With rev-vdW-DF2, we obtain for solid Ag4(C10H17N2)4 (C10H17N2 has SMILES CC1(C)CC2CC(C)(C)[N-]C2=N1) (molecular crystal, space group Fddd, 2 formula units per primitive cell, an ordered model of a disordered crystal) a mean Ag-N bond length of 2.074 Å, a mean Ag-Ag bond length of 3.024 Å, a shortest intermolecular C-H contact of 2.66 Å, a shortest intermolecular H-H contact of 2.13 Å, a shortest intermolecular N-H contact of 2.85 Å and a shortest intermolecular Ag-C contact of 4.17 Å.